At the DFT-r2SCAN level, LaPd2BiSb (P4/nmm) shows a density of 9.47 g cm⁻³, an E_compound − E_competing phases of 20 meV per atom, an E_coh of 4.25 eV/atom and a N(EF) of 0.49 per eV per atom.

According to optB86b-vdW, cesium tetrabromopalladate(II) (P4/mmm) has a density of 4.05 g cm⁻³ and an E_compound − E_competing phases of 13 meV per atom.

At the DFT-PBEsol level, Ga2Sr2Li15 (R-3m) shows a density of 1.71 g cm⁻³ and a N(EF) of 0.48 per eV per atom.

According to DFT-PBE, OsCeSi2 (Cmcm) has a density of 8.61 g cm⁻³, an E_compound − E_competing phases of 96 meV per atom, an E_coh of 6.10 eV/atom and a N(EF) of 1.25 per eV per atom.